Calculated properties

formula & space group & system & functional & work function [eV] \\
\hline
Zr5C2N3 & C2/m & (100) surface, 3.6 Å film & r²SCAN & 2.7 \\